DFT results

r2SCAN meta-GGA run on amorphous In-Ga oxide (In:Ga = 1:5), O atom (bonded to 1 In and 2 Ga; 3.92 Å from the defect) at an O vacancy holding one H (charge -1; as H on metal; the missing O was bonded to 1 In and 2 Ga; nearest metals In at 1.8 Å, Ga at 2.0 Å, Ga at 2.2 Å, Ga at 3.3 Å and Ga at 3.5 Å) (remark: not checked against measurements; a learned potential made the glass; metals trap two of the electrons, and in HSE06 such forms are almost never as stable as charge +1; without the cell's charged background, about 0.2 eV higher per unit of positive charge; with the core hole its sign may differ) finished: initial-state ΔBE(O 1s) vs. the O mean in the defect-free film = 0.47 eV, initial-state O 1s core-level binding energy shift relative to the same atom in the defect-free structure = -0.18 eV
r2SCAN meta-GGA run on a-InGaZnO (In:Ga:Zn = 1:3:6), O atom (bonded to 1 In and 3 Zn; 2.76 Å from the defect) at interstitial H (charge -1; as a hydroxyl; nearest metals Ga at 2.5 Å, Zn at 2.5 Å, In at 3.0 Å, In at 3.0 Å and Ga at 3.0 Å) (remark: not checked against measurements; a learned potential made the glass; it may ionize in a larger cell; metals trap two of the electrons, and in HSE06 such forms are almost never as stable as charge +1; without the cell's charged background, about 0.2 eV higher per unit of positive charge; with the core hole its sign may differ) finished: initial-state ΔBE(O 1s) vs. the O mean in the defect-free film = -0.42 eV, initial-state O 1s core-level binding energy shift relative to the same atom in the defect-free structure = -0.13 eV
r2SCAN meta-GGA run on amorphous InGaZnO4, O vacancy holding two H (charge 0) (remark: not checked against measurements; a learned potential made the glass; with the core hole its sign may differ; some sites aren't minima in HSE06; some sites include a lasting rearrangement of the glass) finished: average over 15 defect sites of the mean initial-state O 1s core-level binding-energy shift of O atoms within 4 Å of the defect, relative to the same atoms without the defect = 0.00 eV, initial-state chemical shift of the O 1s binding energy (average for neighbouring O atoms up to 4 Å from the defect, relative to their own defect-free values, lower end of the range over 15 sites) = -0.12 eV, initial-state O 1s binding energy shift (averaged over O atoms within 4 Å of the defect, relative to the same atoms in the defect-free structure, maximum of 15 sites) = 0.08 eV, scatter (1σ) of the initial-state O 1s binding-energy shift among 15 sites, each averaged over the O within 4 Å of the defect, relative to the same atoms without it = 0.06 eV
r2SCAN meta-GGA run on a-InGaZnO (In:Ga:Zn = 3:2:1), O atom (bonded to 1 In, 1 Ga and 2 Zn; 3.36 Å from the defect) at an O vacancy (charge +2; the missing O was bonded to 2 In and 1 Ga; nearest metals Ga at 2.3 Å, In at 2.5 Å, In at 2.6 Å, Zn at 2.9 Å and In at 3.1 Å) (remark: not checked against measurements; a learned potential made the glass; without the cell's charged background, about 0.2 eV higher per unit of positive charge; with the core hole its sign may differ) finished: initial-state ΔBE(O 1s) vs. the O mean in the defect-free film = 0.12 eV, initial-state O 1s core-level binding energy shift relative to the same atom in the defect-free structure = -0.22 eV